## Ca2NiIr (space group R3m)
r²SCAN+rVV10 results
resistivity × MFP, worst axis: 53.2 ×10⁻¹⁶ Ω m²

## FePd2Se2 (space group No. 72)
r2SCAN results
resistivity × MFP, worst axis: 32.0 ×10⁻¹⁶ Ω m²

## Sr2NiRhSn4 (space group Amm2)
r2SCAN results
resistivity × MFP, worst axis: 24.3 ×10⁻¹⁶ Ω m²

## bismuth nickelate (space group No. 148)
r²SCAN+U results
resistivity × MFP, worst axis: 94.9 ×10⁻¹⁶ Ω m²
degree of spin polarization of the current: 79 %

## HfMnAs (space group No. 11)
r2SCAN results
resistivity × MFP, worst axis: 39.5 ×10⁻¹⁶ Ω m²
degree of spin polarization of the current: -10 %

## Sc4Rh2Ag (space group No. 166)
r2SCAN results
resistivity × MFP, worst axis: 15.3 ×10⁻¹⁶ Ω m²

## CeAg2Si2 (space group No. 139)
r2SCAN results
resistivity × MFP, worst axis: 24.7 ×10⁻¹⁶ Ω m²

## MgAg4Ga3 (space group C2/m)
r2SCAN results
resistivity × MFP, worst axis: 14.0 ×10⁻¹⁶ Ω m²

## LaCuGa3 (space group No. 119)
r2SCAN results
resistivity × MFP, worst axis: 20.3 ×10⁻¹⁶ Ω m²

## Zr6TiIn (space group No. 123)
r2SCAN results
resistivity × MFP, worst axis: 23.1 ×10⁻¹⁶ Ω m²

## Zr3Cu4Ga4 (space group No. 71)
r2SCAN results
resistivity × MFP, worst axis: 25.3 ×10⁻¹⁶ Ω m²

## ScNi3Ge2 (space group No. 191)
r2SCAN results
resistivity × MFP, worst axis: 17.9 ×10⁻¹⁶ Ω m²
degree of spin polarization of the current: -7 %

## YBi3 (space group No. 25)
r²SCAN+rVV10 results
resistivity × MFP, worst axis: 165 ×10⁻¹⁶ Ω m²

## Ca3Pd2Al3 (space group No. 62)
r2SCAN results
resistivity × MFP, worst axis: 40.5 ×10⁻¹⁶ Ω m²

## CsK3Na8 (space group P3m1)
r2SCAN results
resistivity × MFP, worst axis: 33.3 ×10⁻¹⁶ Ω m²

## Sr8RhAu2In (space group No. 10)
r2SCAN results
resistivity × MFP, worst axis: 45.7 ×10⁻¹⁶ Ω m²